BaCaAl [I4mm], Al 2p core level, reference: aluminium, in space group 225; r²SCAN; binding energy from the Fermi level: 71.81 eV; binding energy shift: -0.89 eV; initial state part of the shift: -0.56 eV; screening part of the shift: -0.33 eV
Ti4CN3 [Pm-3m], N 1s core level; HSE06; binding energy from the Fermi level: 396.86 eV
MoN4Ti3 [#221], Mo 3d core level, reference: molybdenum, in space group 229; r²SCAN; binding energy from the Fermi level: 228.44 eV; binding energy shift: 0.54 eV; initial state part of the shift: 1.08 eV; screening part of the shift: -0.54 eV
B3CoMo3 [#63], Mo 3d core level, reference: molybdenum, in space group 229; r²SCAN; binding energy from the Fermi level: 228.01 eV; binding energy shift: 0.11 eV; initial state part of the shift: 0.19 eV; screening part of the shift: -0.08 eV